First-principles data

We ran DFT (r2SCAN) on AuPt3 (P-3m1) (remark: the magnetic order is undecided) and found that its magnetic moment is 0.22 μ_B/atom.

We ran r²SCAN+rVV10 on Cu2Ca3O4Cl2 (I4/mmm) and found that its magnetic moment is 0.00 μ_B/atom.

We ran DFT (r2SCAN) on SrYNiGa3 (I-4m2) and found that its magnetic moment is 0.00 μ_B/atom.

We ran hybrid DFT (HSE06) on kyawthuite (bismuth antimonate) (C2/c) and found that its magnetic moment is 0.00 μ_B/atom.

When ZnCd5O6 (C2/m) is calculated with hybrid DFT (HSE06), the magnetic moment is 0.00 μ_B/atom.

When In2NaK4CsNHS5 (P1) is calculated with r²SCAN+rVV10, the magnetic moment is 0.00 μ_B/atom.

When iron palladium (C2/m) is calculated with DFT (r2SCAN), the magnetic moment is 1.70 μ_B/atom. As measured, FePd (disordered fcc, Fm-3m) has a saturation moment per atom of 1.5 μB (298 K, atomically disordered).

When PbHf3B (Pm-3m) is calculated with DFT (r2SCAN), the magnetic moment is 0.00 μ_B/atom.